Calculated properties

- MnTiF7 (manganese titanium fluoride) [Imma, no. 74]: r2SCAN+U (remark: the magnetic order is undecided) magnetic moment 0.44 μB per atom
- La2RhIrGe2 [P-4m2]: r2SCAN magnetic moment 0.00 μB per atom
- Fe5Al4 [I4/mmm]: r2SCAN (remark: the magnetic order is undecided) magnetic moment 0.00 μB per atom
- CrIBr2 [P-1, no. 2]: r2SCAN+rVV10 magnetic moment 0.75 μB per atom
- Na4VO4 (sodium vanadium oxide) [P-1, no. 2]: r2SCAN magnetic moment 0.00 μB per atom
- LaGdPt [Pnma]: r2SCAN magnetic moment 0.00 μB per atom
- Er11Au3 intermetallic [Pnma, no. 62]: r2SCAN (remark: 4f moments left out; the magnetic order is undecided) magnetic moment 0.16 μB per atom
- zinc-blende CoO [F-43m]: r2SCAN magnetic moment 0.00 μB per atom
- MgAu2Ga intermetallic [Fm-3m, no. 225]: PBE magnetic moment 0.00 μB per atom
- TmTi3Bi4 [Fmmm]: r2SCAN (remark: 4f moments left out) magnetic moment 0.00 μB per atom
- Li4SiO4 [I41/amd, no. 141]: HSE06 magnetic moment 0.00 μB per atom
- Cs2InBi [P41]: r2SCAN magnetic moment 0.00 μB per atom
- KFeTe2 (potassium iron telluride) [I-4m2, no. 119]: r2SCAN+rVV10 magnetic moment 0.00 μB per atom
- Sr3N2Te [P21/m, no. 11]: r2SCAN magnetic moment 0.00 μB per atom
- TlAg3Se2 (thallium silver selenide) [P-3m1, no. 164]: PBE magnetic moment 0.00 μB per atom
- Rb2SiAs2 [Ibam, no. 72]: r2SCAN magnetic moment 0.00 μB per atom
- Ba4Al10Sn13 [I-43m]: r2SCAN+rVV10 magnetic moment 0.00 μB per atom
- GaGe2As3 [R3m, no. 160]: r2SCAN+D4 magnetic moment 0.00 μB per atom
- Li3BiHgS4 (lithium bismuth mercury sulfide) [Cm, no. 8]: r2SCAN+rVV10 magnetic moment 0.00 μB per atom
- rocksalt LiBr [Fm-3m, no. 225]: r2SCAN magnetic moment 0.00 μB per atom
- HfMoB2 (hafnium molybdenum boride) [Amm2, no. 38]: r2SCAN magnetic moment 0.00 μB per atom
- Cs2CuSb (cesium copper antimonide) [Cmcm, no. 63]: HSE06 magnetic moment 0.00 μB per atom
- Zr3Cu4Si6 [I4/mmm]: r2SCAN magnetic moment 0.00 μB per atom
- Ca2ZnMoO6 (calcium zinc molybdenum oxide) [R3, no. 146]: r2SCAN magnetic moment 0.00 μB per atom